Simulation summary

ordered Cd0.8Hg0.2O(100) in #12, 9.6 Å thin film / r2SCAN+D3(BJ) / E_surf 1.88 J/m²
Sr2PdGa10 in I4/mmm, (101) surface, 12.9 Å film / vdW-DF2 (remark: doubtful: it includes the strain energy of another functional's geometry) / E_surf 0.41 J/m²
In6 P1 Sb5(100) in #5, 13.6 Å thin film / SevenNet-0+D3(BJ) (machine-learned potential) / E_surf 0.49 J/m²
As1 Ir1 Sb1(001) in #14, 5.9 Å thin film / PET-MAD-S 1.6+D3(BJ) (machine-learned potential) / E_surf 1.46 J/m²
Pt2 Sn1 Y1(10-10) in #194, 7.8 Å thin film / HSE06 (remark: doubtful: it includes the strain energy of another functional's geometry) / E_surf 1.76 J/m²
Ag5 Pt7(001) in #12, 6.9 Å thin film / LDA (remark: doubtful: it includes the strain energy of another functional's geometry) / E_surf 1.95 J/m²
MgCd2Hg2Se5 in I-4m2, (100) surface, 4.3 Å film / PBEsol / E_surf 0.26 J/m²
Ni1 Ru1 Sc1 Si2(100) in #119, 9.6 Å thin film / SevenNet-0 (machine-learned potential) / E_surf 1.57 J/m²
Ir2PtGe4 in C2/m, (001) surface, 11.3 Å film / PET-OMat-S (machine-learned potential) / E_surf 1.15 J/m²
As2 Ga1 In4 Sb3(100) in #119, 6.7 Å thin film / AM05 (remark: doubtful: it includes the strain energy of another functional's geometry) / E_surf 0.46 J/m²
Ta5Mo3 in C2/m, (010) surface, 6.4 Å film / PET-MAD-S 1.6 (machine-learned potential) / E_surf 3.33 J/m²
Ca1 Fe1 N1 P1(100) in #129, 5.4 Å thin film / r2SCAN / E_surf 1.68 J/m²
Cd4 Hg1 S1 Te4(11-20) in #160, 4.5 Å thin film / r2SCAN / E_surf 0.20 J/m²
ordered Ba0.5Ca0.5(100) in #129, 11.7 Å thin film / HSE12s (remark: doubtful: it includes the strain energy of another functional's geometry) / E_surf 0.38 J/m²
AgCu7 in I4/mmm, (100) surface, 9.1 Å film / r2SCAN / E_surf 1.55 J/m²
gallium monoxide(100) in #71, 9.8 Å thin film / HISS (remark: doubtful: it includes the strain energy of another functional's geometry) / E_surf 1.14 J/m²
RhTeS2 in R-3m, (11-20) surface, 8.8 Å film / r2SCAN+D3(BJ)-ATM+SOC (remark: doubtful: it includes the strain energy of another functional's geometry) / E_surf 0.81 J/m²
NiWO4 in P2/c, (110) surface, 3.5 Å film / r2SCAN (remark: not the ground state; doubtful: this method may have relaxed the cell to another structure than the given one) / E_surf 1.07 J/m²
Mo3 Ta1 Ti1(100) in #42, 9.5 Å thin film / BEEF-vdW (remark: doubtful: it includes the strain energy of another functional's geometry) / E_surf 3.04 J/m²
In1 K1 Se1(110) in #63, 11.8 Å thin film / HSE06 (remark: doubtful: it includes the strain energy of another functional's geometry) / E_surf 0.52 J/m²
C3 Fe1 La3(001) in #63, 13.6 Å thin film / HSE03 (remark: doubtful: it includes the strain energy of another functional's geometry) / E_surf 0.91 J/m²
I1 Mg1 Sb1 Se2(100) in #12, 13.2 Å thin film / PBEsol / E_surf 0.25 J/m²
Ag1 Al7(11-20) in #166, 7.2 Å thin film / r2SCAN+D3(BJ)-ATM / E_surf 1.21 J/m²
Ag6 Cu1(11-20) in #148, 7.5 Å thin film / EAM (force field) / E_surf 1.17 J/m²
CaO2 in Pna21, (100) surface, 7.0 Å film / HSE06 / E_surf 1.14 J/m²
La2 O5 Te2 Zr2(101) in #139, 4.1 Å thin film / r2SCAN+D3(BJ)-ATM / E_surf 0.84 J/m²
Ga1 La3 O1(110) in #123, 10.7 Å thin film / r2SCAN / E_surf 0.67 J/m²
Al4 As3 Ga1 Sb2(100) in #119, 4.2 Å thin film / r2SCAN+D3(BJ)-ATM+SOC (remark: doubtful: it includes the strain energy of another functional's geometry) / E_surf 0.68 J/m²
Cu1 O6 Y3(110) in #2, 11.5 Å thin film / r2SCAN / E_surf 1.19 J/m²
Ag2 Al1(100) in #12, 19.8 Å thin film / PET-OMat-S (machine-learned potential) / E_surf 0.87 J/m²
Co1 La2 Si1(11-20) in #160, 10.1 Å thin film / LDA (remark: doubtful: it includes the strain energy of another functional's geometry) / E_surf 1.10 J/m²
YAuSi in P63mc, (11-20) surface, 8.5 Å film / HISS+SOC (remark: doubtful: it includes the strain energy of another functional's geometry) / E_surf 1.55 J/m²